Calculated properties

Si on Hf's site near the interface of monoclinic HfO2(001) on amorphous SiO2, interface 1, 5.8 Å deep in monoclinic HfO2, 7 bonds to O; TASK (remark: one site in one model; a metastable level in HSE06; includes a wider rearrangement of the stack; involves a charge at which the stack's own anions bond to each other; its depth differs with its charge; the same calculation in HSE06 missed its lab check); defect level (+2/+1) measured from the valence band edge of monoclinic HfO2 0.66 eV